Simulation summary

| Crystal | Symmetry | Theory | Remark | Result |
|---|---|---|---|---|
| TiPdPt | No. 194 | GGA-PBEsol | - | C33 362.4 GPa; C44 32.84 GPa; Drude ħω_p (rms average over x, y and z) 4.477 eV; unscreened plasma energy in the basal plane 4.262 eV; intraband plasma energy for polarisation parallel to the c axis 4.880 eV; ⟨ρλ⟩ (orientational average) 10.29 10⁻¹⁶ Ω m² |
| BaSrO4 | No. 65 | r2SCAN+D4 | without LO-TO splitting | highest optical phonon frequency at Γ 931 1/cm |
| LaYO2F2 | P4mm | DFT-LDA | doubtful: the cell and its end members may not have kept one structure | mixing energy relative to YOF and LaOF in the P4/nmm structure 31.91 meV per atom |
| Na2MnSnSe4 | No. 82 | evGW@r2SCAN | - | calculated bandgap energy 2.76 eV |